Simulation summary

formula	space group	theory	result
BaNbO3	Pm-3m	LDA	mean density of states in a window of roughly ±0.4 eV centred on EF 0.233 states/eV per atom
Cd1 Hg3 S1 Se1 Te2	Cm, #8	PBE	highest phonon frequency at q = 0 for the cell used in the calculation 225.2 cm⁻¹; energy of mixing ΔE_mix (reference states: CdHg3Se2Te2 and CdHg3S2Te2, both in space group Cmm2) 0.767 meV atom⁻¹